r2SCAN+rVV10 run on AgHgPaBr6 (No. 163) finished: mean Bader charge (Ag) = 0.53 e, mean Bader charge (Hg) = 0.06 e, mean Bader charge (Pa) = 2.42 e, mean Bader charge (Br) = -0.50 e
r2SCAN+rVV10 run on CsNaHfSe3 (Cmcm) finished: mean Bader charge (Cs) = 0.82 e, mean Bader charge (Na) = 0.85 e, mean Bader charge (Hf) = 2.04 e, mean Bader charge (Se) = -1.23 e